r²SCAN+U predicts that NiCo(TeO3)2 in C2 (T/K = 600) has a cubic forces at classical thermal displacements percent of harmonic of 23, a four phonon percent of heat carrying phonons scattering of 20 and a tunnelling percent of conductivity of 25.
r2SCAN predicts that AgBS2 in I-42d (T/K = 600) has a cubic forces at classical thermal displacements percent of harmonic of 24, a four phonon percent of heat carrying phonons scattering of 32 and a tunnelling percent of conductivity of 29.
r2SCAN gives Al2CTe in I-42d (T/K = 300) a cubic forces at classical thermal displacements percent of harmonic of 15, a four phonon percent of heat carrying phonons scattering of 3 and a tunnelling percent of conductivity of 1.
r²SCAN+rVV10 gives HgGeTe in P3m1 (T/K = 300) a cubic forces at classical thermal displacements percent of harmonic of 28, a four phonon percent of heat carrying phonons scattering of 17 and a tunnelling percent of conductivity of 11.
r²SCAN+U predicts that MnGeTeO6 in P312 (at 600 K) has a cubic forces at classical thermal displacements percent of harmonic of 17, a four phonon percent of heat carrying phonons scattering of 9 and a tunnelling percent of conductivity of 8.
r²SCAN+rVV10 gives Ag2WS4 in P-42m (T/K = 300) a cubic forces at classical thermal displacements percent of harmonic of 18, a four phonon percent of heat carrying phonons scattering of 25 and a tunnelling percent of conductivity of 5.
r2SCAN gives half-Heusler YPdBi (T/K = 600) a cubic forces at classical thermal displacements percent of harmonic of 24, a four phonon percent of heat carrying phonons scattering of 10 and a tunnelling percent of conductivity of 2.
r2SCAN predicts that BaAl2TeO6 in C2/c (T/K = 600) has a cubic forces at classical thermal displacements percent of harmonic of 22, a four phonon percent of heat carrying phonons scattering of 21 and a tunnelling percent of conductivity of 26.
r2SCAN gives tetragonal Tm2Ge2O7 (T/K = 600) a cubic forces at classical thermal displacements percent of harmonic of 20, a four phonon percent of heat carrying phonons scattering of 14 and a tunnelling percent of conductivity of 26.
r2SCAN predicts that CdAl4O7 in C2/c (T/K = 600) has a cubic forces at classical thermal displacements percent of harmonic of 20, a four phonon percent of heat carrying phonons scattering of 10 and a tunnelling percent of conductivity of 20.
r2SCAN gives ScAl2CON in R-3m (T/K = 600) a cubic forces at classical thermal displacements percent of harmonic of 19, a four phonon percent of heat carrying phonons scattering of 7 and a tunnelling percent of conductivity of 5.
r2SCAN predicts that BaNdCuO2(BO3) in P4bm (T/K = 600) has a cubic forces at classical thermal displacements percent of harmonic of 21, a four phonon percent of heat carrying phonons scattering of 23 and a tunnelling percent of conductivity of 26.